First-principles data

crystal & system & functional & energy of disordered spins above the order [meV per spin] & share of their size that disordered spins keep [%] & change of pressure as the spins disorder [GPa] \\
\hline
L21 Co$_{2}$FeGa & transition: Curie & PBE & 158 & 76 & -0.5 \\